{"formula": "vacuum-separated ZrO₂ (111) slab containing 5 cation planes and constructed from the non-centrosymmetric orthorhombic structure (space group Pca2_1)", "case": "polar axis c, at -3% biaxial strain, with 1 × (OH⁻ added on the positive face and H⁺ added on the negative face) per 43 Å² cell", "xc": "one-shot HSE06 on r2SCAN+rVV10 orbitals and geometries", "remark": "not checked against measurements", "surface energy (mean of both faces, relative to the equally strained crystal and free H2O at 0 K) [J/m²]": 0.72, "energy relative to the bulk monoclinic (P21/c) phase without strain and free H2O at 0 K [meV per cation]": 330.2, "energy of the equally strained crystal that it was cut from relative to the bulk monoclinic (P21/c) phase without strain [meV per cation]": 136.6}